DFT results

With r2SCAN, we obtain for sodium tin hydride (NaSnH) (P2<sub>1</sub>/m, no. 11) a softest optical mode frequency at q = 0 (negative if unstable) of 85.13 cm-1.
With r2SCAN+D3(BJ), we obtain for AlB<sub>2</sub>As<sub>3</sub> (I-4m2, no. 119) (at 7.5 GPa) a calculated VBM–CBM gap of 0.78 eV.
With LDA, we obtain for aluminum boride (AlB<sub>2</sub>) (P6/mmm, no. 191) a volume per atom of 8.2 A^3/atom.
With PBEsol, we obtain for Al2TeSe4 (I4/m) (+2% biaxial strain in the (001) plane, other dimensions held) a calculated minimum vertical band gap of 1.795 eV.
Calculations on ZnMoO4 (C2/c) with HSE06 yield a calculated minimum vertical band gap of 4.538 eV. As measured, ZnMoO4 (wolframite, P2/c) has a band gap of 3.22 eV.
Calculations on the Ti-Rh-Zn compound Ti<sub>2</sub>RhZn (Fm-3m, no. 225) with RPA@r2SCAN yield a formation enthalpy of -0.41 eV atom⁻¹.
Calculations on Hf<sub>2</sub>SnSSe<sub>5</sub> (Cm, no. 8) (+3% uniaxial strain along [010], other dimensions held) with HSE06+D3(BJ) yield a calculated VBM–CBM gap of 0.37 eV.
With GW (G₀W₀@PBE), we obtain for HgSb<sub>2</sub>Se<sub>2</sub>Cl<sub>2</sub> (C2/m, no. 12) (+1.6% biaxial strain in the (001) plane) a calculated minimum vertical band gap of 1.735 eV.